First-principles data

LuScSi₂O₇ (C2, monoclinic) / DFT (r2SCAN) / average distance from Sc to its 6 nearest neighbors 2.128 Å / average distance from Lu to its 6 nearest neighbors 2.236 Å